Computed values

## C14 Laves phase TaCo₂, (10-11) slab, outermost layer 2 Co, subsurface Co
r2SCAN meta-GGA results
work function: 4.64 eV

## BaYCoMnO₅ (Pm), (100) slab, outermost layer BaYO₂, subsurface CoMnO₃
r2SCAN meta-GGA results
work function: 1.57 eV

## A15 V₃Au (Pm-3n), (110) slab, outermost layer V, subsurface V and V
r2SCAN meta-GGA results
work function: 3.79 eV

## BaZn2 (C2/c), (001) surface, ending in Zn over Ba
r2SCAN meta-GGA results
work function: 2.68 eV